Computed values

Si2CN4 in Pc, substitutional tellurium on the nitrogen site (TeN) (3-fold site), 1 out of 16 by DFT-PBEsol -> calculated HOMO-LUMO energy gap ΔE_HL 0.743 eV
Ga4Co3 in R-3m, (0001) face, 19.2 Å slab by DFT-r2SCAN -> near-Fermi-level density of states (DOS, window half-width ≈ 0.2 eV) 0.668 states/eV per atom
Ba2ZrTiO6 in Fm-3m, In substituting for Ti, 1 in 4 by WC (remark: doubtful) -> net spin magnetization integrated over the cell 0.281 μB, maximum local spin moment 0.024 μB
Al4GaP4As in Cm, neutral vacancy on the phosphorus sublattice (VP) (site 1 of 4), 30-atom simulation cell by DFT-PBEsol (remark: doubtful: the moment doesn't fit the electron count, so bands are partly filled on this k-mesh) -> net spin magnetization integrated over the cell 0.765 μB, maximum local spin moment 0.038 μB
Nb2Mg2O7 in C2/m, (1 1 0) face, 10.4 Å slab by DFT-PBEsol -> ionization potential (IP) 7.15 eV
Zr2Hf2N3 in P-1, substitutional sulfur on the nitrogen site (SN) (next to 2 Hf and 4 Zr), 1 out of 12 by OFR2 (remark: doubtful: it includes the strain energy of another functional's geometry) -> substitution energy 2.35 eV
MgPt3O8 in R-3m, neutral Cu interstitial, 48-atom cell by r2SCAN+D3(BJ) (remark: doubtful: the cells may be in different spin or electronic states, so their differences needn't come from the stated change) -> calculated widest gap in the density of states around E_F 1.265 eV
PtNiFe6B8 in C2 by DFT-PBEsol -> magnetic moment per atom 0.42 μB/atom
Zn4MgS4Te in R3m, (11-20) face, 7.9 Å slab by r2SCAN+rVV10+SOC -> ionization potential (IP) 5.69 eV
GaZnAsS in R3m, (11-20) face, 17.6 Å slab by DFT-HSE06 -> mean nearest-neighbor separation 2.362 Å, extent of the slab's atomic coordinates along the surface normal 16.45 Å, smallest interatomic separation 2.272 Å
B20 CoSi in P213, Ag substituting for Si, 3.12% Ag by DFT-PBEsol (remark: doubtful) -> net spin magnetization integrated over the cell 0.215 μB, maximum local spin moment 0.022 μB
VAgBaTe3 in P2_1/m, (0 1 0) face, 8.5 Å slab by DFT-HSE06 (remark: doubtful: it includes the strain energy of another functional's geometry) -> surface energy γ 0.42 J/m^2
BiSn2Pd9 in P4/mmm by DFT-HSE06 -> second-order elastic constant C33 212.3 GPa, second-order elastic constant C44 64.82 GPa, Poisson's ratio ν_H in the Hill approximation 0.340
InPd2Y2 in P4/mbm, (1 0 0) face, 7.7 Å slab by r2SCAN+SOC -> surface energy γ 1.41 J/m^2
BeCN2 in I-4m2, (100) surface, 5.9 Å film by r2SCAN+rVV10 -> electron affinity χ 1.71 eV
RuTaSr2O6 in Fm-3m by DFT-PBEsol -> near-Fermi-level density of states (DOS, window half-width ≈ 0.4 eV) 0.376 states/eV per atom, spin polarisation near the Fermi level -29.36 %, maximum local spin moment 0.588 μB